First-principles data

Crystal	Case	Method	Remark	Result
the aqueous cleavage of the Y-O bond of Y(OH)F(H2O)-OY(OH)2(H2O) (a cluster model of Y2O3) by H2O2 (keeping its O-O bond)	3 further explicit waters, etchant at 1 mol/L, a path on which the metal first binds the new group	ωB97M-V/SMD//B3LYP-D4	this method missed its lab check; includes the metal's uptake of water; the metal may hold too few waters; forms with a further bridge, which can be much lower, were left out	Gibbs energy of the reactant complex relative to the separated reactants (25 °C) -54.6 kJ/mol; Gibbs energy of the first transition state relative to the separated reactants (Y-O forms and H transfer, 25 °C) -39.4 kJ/mol; Gibbs energy of the intermediate relative to the separated reactants (with the bond whole and a new group other than water on the metal, 25 °C) -88.1 kJ/mol; Gibbs energy of the second transition state relative to the separated reactants (Y-O breaks, 25 °C) -46.1 kJ/mol; Gibbs energy of the product complex relative to the separated reactants (25 °C) -49.3 kJ/mol
Si cluster model Si(SiH<sub>3</sub>)<sub>2</sub>(OH)-H undergoing Si-H oxidation by peroxyacetic acid in water	stepwise oxidation mechanism, 3 additional explicit waters, etchant concentration 1 mol/L	LC-ωPBE-D3(BJ)/SMD//B3LYP-D4	this method missed its lab check	Gibbs energy of the reactant complex relative to the separated reactants (25 °C) 15.3 kJ/mol; Gibbs energy of the first transition state relative to the separated reactants (Si-O forms, 25 °C) 86.1 kJ/mol; Gibbs energy of the first intermediate relative to the separated reactants (adduct, 25 °C) 70.2 kJ/mol; Gibbs energy of the second transition state relative to the separated reactants (2 H transfers, 25 °C) 68.6 kJ/mol; Gibbs energy of the second intermediate relative to the separated reactants (adduct, 25 °C) 35.4 kJ/mol; Gibbs energy of the third transition state relative to the separated reactants (H-O forms, Si-H breaks, O-O breaks and 3 H transfers, 25 °C) 113.4 kJ/mol
aqueous cleavage of the Si-Si bond of SiF-Si across the dimer of a nine-atom cage cut from Si(100) and capped with H (a cluster model of silicon) by HF	1 M etchant, 3 more waters treated explicitly, associative channel	ωB97M-V/C-PCM//B3LYP-D4	this method missed its lab check	Gibbs energy of the reactant complex relative to the separated reactants (25 °C) 36.8 kJ/mol; Gibbs energy of the first transition state relative to the separated reactants (Si-F forms and H transfer, 25 °C) 62.0 kJ/mol; Gibbs energy of the first intermediate relative to the separated reactants (adduct, 25 °C) 59.2 kJ/mol; Gibbs energy of the second transition state relative to the separated reactants (Si-Si breaks, 25 °C) 84.1 kJ/mol; Gibbs energy of the second intermediate relative to the separated reactants (with the bond broken and a new group on the center, 25 °C) 73.1 kJ/mol; Gibbs energy of the product complex relative to the separated reactants (25 °C) -79.1 kJ/mol
the aqueous cleavage of the Si-N bond of Si(CH3)3-NHSiH3 (a cluster model of SiCN) by F⁻	3 further explicit waters, etchant at 1 mol/L, direct path with no adduct	LC-ωPBE-D3(BJ)/SMD//B3LYP-D4	this method missed its lab check	Gibbs energy of the reactant complex relative to the separated reactants (25 °C) 35.9 kJ/mol; Gibbs energy of the transition state relative to the separated reactants (Si-F forms, Si-N breaks and H transfer, 25 °C) 110.2 kJ/mol; Gibbs energy of the product complex relative to the separated reactants (25 °C) 71.4 kJ/mol
the aqueous cleavage of the Si-Si bond of Si(OH)3-SiH3 (a cluster model of silicon) by OH⁻	6 further explicit waters, etchant at 1 mol/L, associative path	ωB97M-V/SMD//B3LYP-D4	this method missed its lab check	Gibbs energy of the reactant complex relative to the separated reactants (25 °C) -22.5 kJ/mol; Gibbs energy of the first transition state relative to the separated reactants (Si-O forms and H transfer, 25 °C) 32.8 kJ/mol; Gibbs energy of the first intermediate relative to the separated reactants (adduct, 25 °C) 10.6 kJ/mol; Gibbs energy of the second transition state relative to the separated reactants (Si-Si breaks, 25 °C) 13.2 kJ/mol; Gibbs energy of the second intermediate relative to the separated reactants (with the bond broken and a new group on the center, 25 °C) -28.4 kJ/mol; Gibbs energy of the third transition state relative to the separated reactants (H transfer, 25 °C) -19.4 kJ/mol
the aqueous oxidation of the Ge-Si bond of Ge(GeH3)2(OH)-SiH3 (a cluster model of SiGe) by HO2⁻	3 further explicit waters, etchant at 1 mol/L, multistep oxidation	LC-ωPBE-D3(BJ)/SMD//B3LYP-D4	this method missed its lab check	Gibbs energy of the reactant complex relative to the separated reactants (25 °C) 7.9 kJ/mol; Gibbs energy of the first transition state relative to the separated reactants (Si-O forms, 25 °C) 29.8 kJ/mol; Gibbs energy of the first intermediate relative to the separated reactants (with the bond whole, 25 °C) 13.1 kJ/mol; Gibbs energy of the second intermediate relative to the separated reactants (with the bond broken and nothing in its place, 25 °C) 25.4 kJ/mol; Gibbs energy of the third transition state relative to the separated reactants (Ge-O forms and O-O breaks, 25 °C) 54.1 kJ/mol; Gibbs energy of the product complex relative to the separated reactants (25 °C) -437.0 kJ/mol
hydrolysis of the Si–O bond in the SiO<sub>2</sub> cluster model Si(OH)<sub>3</sub>-OSi(OH)<sub>3</sub> by H2O in aqueous solution	4 additional explicit water molecules, pure water, associative mechanism	ωB97M-V/C-PCM//B3LYP-D4	this method missed its lab check	Gibbs energy of the reactant complex relative to the separated reactants (25 °C) 2.7 kJ/mol; Gibbs energy of the intermediate relative to the separated reactants (adduct, 25 °C) 89.0 kJ/mol; Gibbs energy of the product complex relative to the separated reactants (25 °C) 24.6 kJ/mol
the aqueous cleavage of the Ge-O bond of Ge(OH)2F-OSiH3 (a cluster model of SiGe's oxide) by OH⁻	3 further explicit waters, etchant at 1 mol/L, associative path	ωB97M-V/C-PCM//B3LYP-D4	this method missed its lab check	Gibbs energy of the reactant complex relative to the separated reactants (25 °C) -29.7 kJ/mol; Gibbs energy of the first transition state relative to the separated reactants (Ge-O forms and 2 H transfers, 25 °C) -3.5 kJ/mol; Gibbs energy of the intermediate relative to the separated reactants (adduct, 25 °C) -73.9 kJ/mol; Gibbs energy of the second transition state relative to the separated reactants (Ge-O breaks, 25 °C) -22.0 kJ/mol; Gibbs energy of the product complex relative to the separated reactants (25 °C) -60.1 kJ/mol
Si–Si bond cleavage in the silicon cluster model SiH<sub>2</sub>(SiH<sub>3</sub>)-SiH<sub>3</sub> by HF<sub>2</sub>⁻ in the presence of NH<sub>4</sub>⁺ in aqueous solution	reactants plus 3 explicit H2O, preformed etchant complex conc. 1 M, associative mechanism	ωB97M-V/SMD//B3LYP-D4	this method missed its lab check	Gibbs energy of the reactant complex relative to the separated reactants (25 °C) 27.9 kJ/mol; Gibbs energy of the first transition state relative to the separated reactants (Si-F forms and 2 H transfers, 25 °C) 75.8 kJ/mol; Gibbs energy of the intermediate relative to the separated reactants (adduct, 25 °C) 68.1 kJ/mol; Gibbs energy of the second transition state relative to the separated reactants (Si-Si breaks and H transfer, 25 °C) 101.5 kJ/mol; Gibbs energy of the product complex relative to the separated reactants (25 °C) -61.5 kJ/mol
aqueous cleavage of the Zn-O bond of Zn(OH)(H2O)2-OZn(OH)(H2O)2 (a cluster model of an oxide of In, Ga, Zn or Sn, such as IGZO or ITO) by acetic acid	3 additional explicit H₂O, etchant at 1 mol L⁻¹, path starting with binding of the new group at the metal center	LC-ωPBE-D3(BJ)/SMD//B3LYP-D4	this method missed its lab check; includes the metal's uptake of water; the metal may hold too few waters; forms with a further bridge, which can be much lower, were left out	Gibbs energy of the reactant complex relative to the separated reactants (25 °C) -24.8 kJ/mol; Gibbs energy of the first transition state relative to the separated reactants (Zn-O forms, 25 °C) -21.9 kJ/mol; Gibbs energy of the intermediate relative to the separated reactants (with the bond whole and a new group other than water on the metal, 25 °C) -36.2 kJ/mol; Gibbs energy of the second transition state relative to the separated reactants (Zn-O breaks, 25 °C) -9.6 kJ/mol; Gibbs energy of the product complex relative to the separated reactants (25 °C) -29.6 kJ/mol
aqueous Si(SiH<sub>3</sub>)F<sub>2</sub>-SiH<sub>3</sub> + H<sub>3</sub>O⁺ reaction (acid hydrolysis of the Si–Si bond in a cluster model of silicon)	3 additional explicit water molecules, 1 M etchant, direct pathway without adduct formation	PBE0-D3(BJ)/SMD//B3LYP-D4	this method missed its lab check; probably too high, as the hydronium must stay beside the bond	Gibbs energy of the reactant complex relative to the separated reactants (25 °C) 37.6 kJ/mol; Gibbs energy of the transition state relative to the separated reactants (Si-O forms, Si-Si breaks and H transfer, 25 °C) 152.2 kJ/mol; Gibbs energy of the product complex relative to the separated reactants (25 °C) -59.0 kJ/mol
HF-induced splitting of InCl<sub>2</sub>(H<sub>2</sub>O)-SbH<sub>2</sub> (InSb model cluster) at its In–Sb bond under aqueous conditions	3 additional explicit H₂O, etchant at 1 mol L⁻¹, path starting with binding of the new group at the metal center	r2SCAN-D4/SMD//B3LYP-D4	this method missed its lab check; includes the metal's uptake of water; the metal may hold too few waters	Gibbs energy of the reactant complex relative to the separated reactants (25 °C) 7.0 kJ/mol; Gibbs energy of the first transition state relative to the separated reactants (In-F forms, 25 °C) 24.8 kJ/mol; Gibbs energy of the first intermediate relative to the separated reactants (with the bond whole and a new group other than water on the metal, 25 °C) 7.4 kJ/mol; Gibbs energy of the second transition state relative to the separated reactants (H transfer, 25 °C) 92.9 kJ/mol; Gibbs energy of the second intermediate relative to the separated reactants (with the bond whole and a new group other than water on the metal, 25 °C) 47.0 kJ/mol; Gibbs energy of the product complex relative to the separated reactants (25 °C) 40.1 kJ/mol
aqueous-phase oxidation of SiH(GeH<sub>3</sub>)<sub>2</sub>-GeH<sub>3</sub> (a cluster representing SiGe) at the Si-Ge bond by the HO<sub>2</sub>⁻ ion	stepwise oxidation mechanism, 3 additional explicit waters, etchant concentration 1 mol/L	PBE0-D3(BJ)/SMD//B3LYP-D4	this method missed its lab check	Gibbs energy of the reactant complex relative to the separated reactants (25 °C) 22.2 kJ/mol; Gibbs energy of the first transition state relative to the separated reactants (Si-O forms, 25 °C) 41.2 kJ/mol; Gibbs energy of the intermediate relative to the separated reactants (adduct, 25 °C) 23.4 kJ/mol; Gibbs energy of the second transition state relative to the separated reactants (Ge-O forms, Si-Ge breaks and O-O breaks, 25 °C) 53.8 kJ/mol; Gibbs energy of the product complex relative to the separated reactants (25 °C) -389.1 kJ/mol
NH<sub>3</sub>-mediated Si–N bond cleavage in the Si(OH)<sub>3</sub>-N(SiH<sub>3</sub>)<sub>2</sub> cluster model of SiN_x in water	1 M etchant, 3 more waters treated explicitly, associative channel	ωB97M-V/SMD//B3LYP-D4	this method missed its lab check	Gibbs energy of the reactant complex relative to the separated reactants (25 °C) 21.1 kJ/mol; Gibbs energy of the first transition state relative to the separated reactants (Si-N forms, 25 °C) 112.0 kJ/mol; Gibbs energy of the intermediate relative to the separated reactants (adduct, 25 °C) 92.2 kJ/mol; Gibbs energy of the product complex relative to the separated reactants (25 °C) 17.5 kJ/mol
the aqueous cleavage of the Si-O bond of Si(OSiH3)2(OH)-OSiH3 (a cluster model of SiO2) by HF with H3O⁺	3 further explicit waters, etchant at 1 mol/L, its parts already together, associative path	ωB97M-V/C-PCM//B3LYP-D4	this method missed its lab check	Gibbs energy of the reactant complex relative to the separated reactants (25 °C) 31.1 kJ/mol; Gibbs energy of the first transition state relative to the separated reactants (Si-F forms and H transfer, 25 °C) 80.4 kJ/mol; Gibbs energy of the first intermediate relative to the separated reactants (adduct, 25 °C) 58.7 kJ/mol; Gibbs energy of the second transition state relative to the separated reactants (H transfer, 25 °C) 61.9 kJ/mol; Gibbs energy of the second intermediate relative to the separated reactants (adduct, 25 °C) 41.6 kJ/mol; Gibbs energy of the product complex relative to the separated reactants (25 °C) 24.8 kJ/mol
aqueous-phase oxidation of SiH(SiH<sub>3</sub>)<sub>2</sub>-GeH<sub>3</sub> (a cluster representing SiGe) at the Si-Ge bond by the HO<sub>2</sub>⁻ ion	stepwise oxidation mechanism, 3 additional explicit waters, etchant concentration 1 mol/L	r2SCAN-D4/SMD//B3LYP-D4	this method missed its lab check	Gibbs energy of the reactant complex relative to the separated reactants (25 °C) 26.2 kJ/mol; Gibbs energy of the first transition state relative to the separated reactants (Si-O forms, 25 °C) 35.3 kJ/mol; Gibbs energy of the intermediate relative to the separated reactants (adduct, 25 °C) 14.1 kJ/mol; Gibbs energy of the second transition state relative to the separated reactants (Ge-O forms, Si-Ge breaks, O-O breaks and H transfer, 25 °C) 24.8 kJ/mol; Gibbs energy of the product complex relative to the separated reactants (25 °C) -395.8 kJ/mol